DFT results

BLYP gives Pb$_{2}$CdTe$_{3}$ (No. 71) a theoretical gap between filled and empty levels of 0.000 eV.

r2SCAN+D3(BJ)-ATM gives the (100) face of TiV$_{5}$ (No. 65) (slab thickness = 6.5 Å) a density of states within about 0.2 eV of the Fermi level of 1.591 states/eV per atom.

HISS+SOC gives the (100) surface of RbSr2BiO5 (Immm) (4.2 Å film) an ionization energy of 5.71 eV.

PET-OMat-S (machine-learned potential) predicts that Co4Pd3Pt (Cm) has an elastic Debye temperature of 328.4 K.

HSE predicts that the (001) surface of TaPt2 (Immm) (12.7 Å film) has a theoretical band gap of 0.00 eV.

mTASK gives a sheet of SnPt2O6 (C2/m) (1 layer) a theoretical band gap of 2.59 eV.

MVS gives Sr2IrCuO6 (I4/m) (remark: not the ground state; doubtful) a density of states within about 0.4 eV of the Fermi level of 0.156 states/eV per atom, a spin polarisation near the Fermi level of 54.13 % and a largest spin moment on one atom of 1.532 μB.

MS-PBEl predicts that Cr2CoGe (F-43m) (remark: doubtful) has a net magnetic moment of 0.25 μB/atom.

HSE gives the (110) face of Pt$_{2}$Pd (No. 139) (slab thickness = 9.8 Å) a density of states within about 0.2 eV of the Fermi level of 0.957 states/eV per atom.

MACE-MPA-0 (machine-learned potential) gives LaPtGa$_{3}$ (No. 107) a lowest optical phonon at the zone centre (negative if imaginary) of 66.39 cm⁻¹.

GGA-PBEsol gives MgZrNi (No. 189) a density of states within about 0.4 eV of the Fermi level of 0.880 states/eV per atom.

HSE predicts that Mg$_{4}$RhNi (No. 97) (remark: doubtful) has a density of states within about 0.2 eV of the Fermi level of 0.362 states/eV per atom.